Q: What does HSE06 give for a neutral Ni-site vacancy (9-fold site) in SrY2Ni4Ga2 (space group C2/m) (relative to the pure elements, supercell of 27 atoms) (remark: doubtful: it includes the strain energy of another functional's geometry)?
A: The formation enthalpy is 1.4 eV.

Q: What does PBEsol give for a neutral P vacancy in Ru3P2 (space group P-3m1) (30-atom cell, P-rich)?
A: The formation enthalpy is 4.4 eV.

Q: What does r2SCAN give for neutral interstitial Ni in Ni5GaSe8 (space group I-4m2) (relative to the pure elements, supercell of 28 atoms)?
A: The formation enthalpy is 0.6 eV.

Q: What does r2SCAN+rVV10 give for a neutral Al vacancy (site 3 of 4) in Sc3InAl4N8 (space group Pm) (48-atom cell, from the pure elements) (remark: doubtful: it includes the strain energy of another functional's geometry)?
A: The formation enthalpy is 9.1 eV.

Q: What does PBEsol give for a neutral N-site vacancy in Ac2NOCl (space group P3m1) (relative to the pure elements, supercell of 30 atoms)?
A: The formation enthalpy is 3.4 eV.

Q: What does PET-MAD-S 1.6 (machine-learned potential) give for a neutral Hf-site vacancy in HfTiRh6 (space group P4/mmm) (relative to the pure elements, supercell of 32 atoms)?
A: The formation enthalpy is 5.7 eV.

Task: estimate the r2SCAN+SOC result for a neutral Ba-site vacancy in AlB2-type BaGa2 (in the barium-rich limit, using a cell of 24 atoms).
Answer: formation enthalpy 3.3 eV

Task: estimate the r2SCAN result for neutral Ga on the Co site in BaCo2Ga3 (space group Cmcm) (relative to the pure elements, supercell of 24 atoms).
Answer: formation enthalpy -0.1 eV